Simulation summary

We ran r2SCAN-D4//ωB97X-D3(BJ) on gaseous Fe(CO)3(py)⁻ (doublet, anion of: tricarbonyl(pyridine)iron) and found that its electronic energy of the quartet relative to the doublet is 0.64 eV.